{"compound": "ordered Al0.75Ga0.25Bi", "space_group": "#215", "system": "(001)-plane biaxial strain: +1%, cell clamped out of plane", "method": "PET-MAD-S 1.6 (machine-learned potential)", "strain energy [meV per atom]": 1.869, "average in-plane stress (tensile positive) [GPa]": 0.931}